First-principles data

the RuV3Zr2(10-10) surface [P6_3/mmc, no. 194] (9.0 Å film) was studied in HSE, where its vacuum work function equals 3.35 eV.

Within HSE, the IrSb2(010) surface [P2_1/c, no. 14] (9.8 Å film) is found to have a vacuum work function of 4.81 eV.

Within optPBE-vdW, the Al3V5(100) surface [I-4m2, no. 119] (9.2 Å film) is found to have a vacuum work function of 4.62 eV.

A sheet of HfSe5 [Cmcm] (2 layers) was studied in rev-vdW-DF2 (remark: doubtful), where its vacuum work function equals 5.19 eV.